First-principles data

According to ωB97X-D3(BJ), the Ir(OH)2F4 + H2O → Ir(OH)3F3 + HF TS (protolysis, gas phase) (quartet path) has a breaking iridium–fluorine bond distance of 1.90 angstrom, a Mayer bond order for the Ir-F bond being cleaved of 0.79, a breaking hydrogen–oxygen bond distance of 0.97 angstrom, a Mayer bond order for the H-O bond being cleaved of 0.97, a length of the developing iridium–oxygen bond of 2.69 angstrom and a Mayer bond order (MBO) of the Ir–O bond being formed of 0.19.